Simulation summary

[r²SCAN] SrInAlO4 [Pnma]: ρ = 5.25 g/cm3, E_hull (compound itself excluded from the hull) = 73 meV per atom, cohesive energy per atom = 5.45 eV/atom
[PBEsol] ThCu5Sb3 [Cmcm], compare: mixture: V0 (PBEsol) = 18.45 A^3/atom, PBEsol formation energy = -0.147 eV/atom
[r²SCAN] CoAgSnGe2 [Pmmn]: atomic volume = 18 A^3/atom
[r²SCAN+U] Fe32O35 [P1]: K0 = 159 GPa